Simulation summary

crystal; system; functional; remark; result
otherwise H-covered Si(001)-2×1; reaction SiH2Cl2(g) → SiHCl2* + H* (dissociative adsorption) at neighbouring atoms of two dimers in one row (bare Si and bare Si), 2.36 nm² cell; RPBE//r2SCAN+rVV10; not checked against measurements; "adsorption energy before reaction (negative if bound) 0.10 eV; E(product) − E(separated reactants) -1.88 eV"
otherwise H-passivated 4H-SiC(000-1) surface with bilayer-high steps; "reaction SiHCl(g) → SiHCl* (addition to dangling bonds; the Si atom bridges the two sites) at two neighbouring atoms of a step's edge (bare Si and bare Si), 2.62 nm² surface cell"; rev-vdW-DF2//r2SCAN+rVV10; "not checked against measurements; a structure isn't fully relaxed; its electronic state is in doubt; one of the step's bonds has already formed"; adsorption energy before reaction (negative if bound) -3.27 eV
a-AlOF; ligand transfer F* + Hacac → acac* + HF, which hands acac to a top Al atom (originally bonded to 4 F and 2 O), 1.39 nm² surface cell; ωB97M-V//r2SCAN+rVV10; "not checked against measurements; one site of one small amorphous model; the starting site has a lower form"; "adsorption energy before reaction (negative if bound) -1.44 eV; energy of the separated products relative to the separated reactants, in the most stable surface configuration found -0.78 eV"
clean anatase TiO2 (101) slab; ligand transfer O* + SF4 → O-SF3* + F*, which hands F to a top Ti atom (originally bonded to 5 O), 1.55 nm² surface cell; HSE06-D3(BJ)//r2SCAN+rVV10; "not checked against measurements; a ligand has nearly transferred in the adsorbed state"; adsorption energy before reaction (negative if bound) -0.95 eV
(111) surface of germanium with every outermost atom terminated by a single chlorine atom; etch step (*Ge)3GeCl + NH3(g) → (*Ge)3Ge(NH2) + HCl(g) (NH3 replacing Cl), 1.25 nm² surface cell; rev-vdW-DF2//r2SCAN+rVV10; not checked against measurements; reactant adsorption energy (negative if bound) -0.12 eV
wurtzite ZnO(0001) with a bridging hydroxyl coverage of 5.6 OH/nm²; "reaction O-InMe2* + H2O → O-InMe(OH)* + CH4 (co-reactant's ligand exchange; following O-H* + InMe3 → O-InMe2* + CH4; the grafted In is bonded to one O and one OH of the surface), 1.08 nm² surface cell"; RPBE//r2SCAN+rVV10; "not checked against measurements; the polar slab has an unscreened field"; "adsorption energy before reaction (negative if bound) -0.63 eV; energy of the separated products relative to the separated reactants -1.19 eV; reaction energy ΔE, separated reactants → separated products, at the most favorable site found -1.18 eV; reaction energy excluding product desorption (separated reactants to adsorbed products) -0.92 eV; desorption energy of the gaseous product -0.27 eV"
hydroxylated m-ZrO2(001) (7.5 bridging OH nm⁻²); "reaction O-HfCl3* + H2O → O-HfCl2(OH)* + HCl (co-reactant's ligand exchange; following O-H* + HfCl4 → O-HfCl3* + HCl; the grafted Hf is bonded to two O and one OH of the surface), 1.07 nm² surface cell"; rev-vdW-DF2//r2SCAN+rVV10; not checked against measurements; adsorption energy before reaction (negative if bound) -1.11 eV
bare a-HfO2; etch step CCl4(g) → CCl3 (near the surface, with no covalent bond to it) + Cl (on 1 Hf), where the CCl3 is held as a cation (CCl4 breaking its C-Cl bond), 1.19 nm² surface cell; r2SCAN+rVV10; "not checked against measurements; one patch of a glass that a learned potential made"; "adsorption energy before reaction (negative if bound) -0.90 eV; energy of the product relative to the separated reactants -0.49 eV"
F-terminated α-quartz SiO2(0001) (9.7 F/nm²); etch step (*O)2SiF2 + CF4(g) → (*O)SiF3 + *OCF3 (CF4 breaking the Si-O back bond), 1.44 nm² surface cell; r2SCAN+rVV10; not checked against measurements; "reactant adsorption energy (negative if bound) -0.22 eV; energy change on forming the product from the separated reactants 1.34 eV; E(product) − E(separated reactants) at the best site found 0.92 eV"
Si0.5Ge0.5(100)-2×1 capped with one Cl per dimer atom; "etch step (*Ge)GeCl3 + Cl(g) → *Ge• + GeCl4(g) (Cl• breaking the last Ge-Ge back bond; once the site has reacted with 2 Cl2), Ge site starting with three Ge–Cl bonds (2.17, 2.17, 2.18 Å) and one Ge–Ge bond (2.57 Å), 1.22 nm² periodic cell"; r2SCAN+rVV10; "not checked against measurements; includes the strain of a crowded layer; one random arrangement of the alloy; without the halogen atom's spin-orbit coupling"; "adsorption energy before reaction (negative if bound) -0.37 eV; ΔE (separated reactants → separated products) -3.31 eV; E(adsorbed products) − E(separated reactants) -3.66 eV"
bare amorphous Al2O3; ligand transfer O* + SO2Cl2 → O-SO2Cl* + Cl*, which hands Cl to a top Al atom (originally bonded to 3 O), 1.11 nm² cell; r2SCAN+rVV10; "not checked against measurements; one patch of a glass that a learned potential made"; "adsorption energy before reaction (negative if bound) -0.96 eV; energy of the product relative to the separated reactants -2.74 eV; best-site reaction energy, ΔEr, with the separated reactants as the zero of energy -2.82 eV"
β-Si3N4(0001) surface with 6.0 NH2/nm² and 6.0 NH/nm²; "reaction N-Zr(NMe2)3* + NH3 → N-Zr(NH2)(NMe2)2* + HNMe2 (co-reactant's ligand exchange; following N-H* + Zr(NMe2)4 → N-Zr(NMe2)3* + HNMe2; the grafted Zr is bonded to one NH and one NH2 of the surface), 1.50 nm² surface cell"; ωB97M-V//r2SCAN+rVV10 with a CCSD(T) cluster correction; not checked against measurements; "adsorption energy before reaction (negative if bound) -0.63 eV; energy of the separated products relative to the separated reactants 0.34 eV; reaction energy excluding product desorption (separated reactants to adsorbed products) -0.41 eV; desorption energy of the gaseous product 0.75 eV"
clean (110) surface of AlAs; "reaction CBr4(g) → CBr3* + Br* (dissociative adsorption; CBr3 goes to the As atom and Br to the Al atom) at two bonded surface atoms (bare Al and bare As), 1.36 nm² surface cell"; rev-vdW-DF2//r2SCAN+rVV10; not checked against measurements; "adsorption energy before reaction (negative if bound) -0.69 eV; E(product) − E(separated reactants) -2.55 eV"
clean amorphous InGaZnO4 surface; "etch step *InF + HF(g) → *InF-F + H (on 1 O) (HF splitting its H-F bond; once the site has reacted with 1 HF), at a site with one In that starts bonded to O at 1.98, O at 2.07, O at 2.15, O at 2.56 and F at 2.09 Å, 1.16 nm² cell"; rev-vdW-DF2//r2SCAN+rVV10; "not checked against measurements; one patch of a glass that a learned potential made"; "reactant adsorption energy (negative if bound) -1.23 eV; energy change on forming the product from the separated reactants -1.35 eV"
clean (11-20) surface of AlN; "reaction SiH4(g) → SiH3* + H* (dissociative adsorption; SiH3 goes to the N atom and H to the Al atom) at two bonded surface atoms (bare Al and bare N), 1.07 nm² surface cell"; r2SCAN+rVV10; not checked against measurements; "adsorption energy before reaction (negative if bound) -0.89 eV; E(product) − E(separated reactants) -1.76 eV"
GaN(10-10), with one NH2 on each top Ga and one H on each top N; "reaction N-GaMe2* + H → N-GaMe(CH2)* + H2 (hydrogen abstraction by a radical; following N-H* + GaMe3 → N-GaMe2* + CH4; the grafted Ga is bonded to one N and one NH2 of the surface), 0.99 nm² cell"; ωB97M-V//r2SCAN+rVV10; not checked against measurements; "adsorption energy before reaction (negative if bound) 0.02 eV; energy of the separated products relative to the separated reactants -0.09 eV; reaction energy ΔE, separated reactants → separated products, at the most favorable site found -0.15 eV; reaction energy excluding product desorption (separated reactants to adsorbed products) -0.16 eV; desorption energy of the gaseous product 0.07 eV"
β-ZrF4(100); ligand transfer F* + Hhfac → hfac* + HF, which hands hfac to a top Zr atom (originally bonded to 6 F), 1.54 nm² cell; ωB97M-V//r2SCAN+rVV10; not checked against measurements; "adsorption energy before reaction (negative if bound) -1.42 eV; ΔE (separated reactants → separated products) -0.67 eV; E(adsorbed products) − E(separated reactants) -1.22 eV; product desorption energy 0.55 eV"